Computed values

## Ni2PbGa2 [P63/mmc]
PBEsol results
density of states within about 0.2 eV of the Fermi level: 0.411 states/eV per atom
elastic constant C11: 139.4 GPa
elastic constant C12: 92.08 GPa
elastic constant C13: 89.88 GPa
elastic constant C33: 164.2 GPa
elastic constant C44: 70.42 GPa

## Mn3FePd4 [P2/m], -1% (001) biaxial strain
PBEsol results
density of states within about 0.2 eV of the Fermi level: 0.701 states/eV per atom
spin polarisation near the Fermi level: -55.86 %
largest spin moment on one atom: 3.791 μB
energy relative to the unstrained cell: 3.075 meV/atom
mean in-plane stress, positive in tension: -3.355 GPa

## V4RhPt [F-43m]
LDA (VWN) results
density of states within about 0.2 eV of the Fermi level: 0.944 states/eV per atom

## TiTe3 [P21/m]
optB88-vdW results
density of states within about 0.2 eV of the Fermi level: 0.383 states/eV per atom

## Zr2TaMn3 [P4/mmm], +1.6% strain along the [001] axis, no transverse cell relaxation
PBEsol results
density of states within about 0.2 eV of the Fermi level: 1.002 states/eV per atom
largest spin moment on one atom: 0.001 μB
energy relative to the unstrained cell: 4.046 meV/atom
uniaxial stress, positive in tension: 5.295 GPa

## NbVN2 [Pmm2], uniaxial strain ε = +1.5% along [010]
PBEsol results
density of states within about 0.2 eV of the Fermi level: 0.140 states/eV per atom
energy relative to the unstrained cell: 3.463 meV/atom
uniaxial stress, positive in tension: 7.821 GPa

## CdSnBi2 [Fm-3m], P = 1.5 GPa
LDA (VWN) results
density of states within about 0.2 eV of the Fermi level: 0.581 states/eV per atom
mean Fermi velocity: 8.550 10⁵ m/s

## CsCd4Bi3 [P4/mmm], uniaxial strain ε = -1.2% along [110]
r2SCAN results
density of states within about 0.2 eV of the Fermi level: 0.101 states/eV per atom
energy relative to the unstrained cell: 0.380 meV/atom
uniaxial stress, positive in tension: -0.267 GPa

## AlB2 [P6/mmm], uniaxial strain ε = -1% along [1-100]
r2SCAN results
density of states within about 0.2 eV of the Fermi level: 0.116 states/eV per atom
energy relative to the unstrained cell: 1.613 meV/atom
uniaxial stress, positive in tension: -6.203 GPa

## Y2Ir6B [Fm-3m]
r2SCAN results
density of states within about 0.2 eV of the Fermi level: 0.427 states/eV per atom

## Nb2V2Si3 [C2/m]
HSE12s+SOC results
density of states within about 0.2 eV of the Fermi level: 0.465 states/eV per atom

## Sb4GaN4As [I-4m2], keeping the In4GaN4As lattice
SCAN results
remark: doubtful
density of states within about 0.2 eV of the Fermi level: 0.400 states/eV per atom